Computed values

According to RPBE//rev-vdW-DF2, the elementary step CCCH2O* + * → CCCHO* + H* on Ir(100) (remark: not checked against measurements) has a surface reaction energy ΔE, each adsorbate in its own cell of -0.27 eV.
At the r²SCAN level, the (La(Al)–Y(Al)) defect complex in α-aluminum oxide (R-3c, #167) (charge state 0) shows a Bader atomic charge at a single O site (distance to defect centre: 1.4 Å) of -1.52 e, a Bader atomic charge at a single O site (distance to defect centre: 1.8 Å) of -1.61 e, a Bader atomic charge at a single O site (distance to defect centre: 2.1 Å) of -1.63 e, a Bader atomic charge at a single O site (distance to defect centre: 2.5 Å) of -1.67 e, a Bader atomic charge at a single O site (distance to defect centre: 2.7 Å) of -1.58 e and a Bader atomic charge at a single O site (distance to defect centre: 2.8 Å) of -1.60 e.